Calculated properties

Compound & System & Method & Mean density of states in a window of roughly ±0.4 eV centred on EF [states/eV per atom] \\
\hline
211 MAX phase Ti2AlC & Au atom occupying an Al lattice site, 1 out of 8 & r²SCAN+rVV10 & 0.441 \\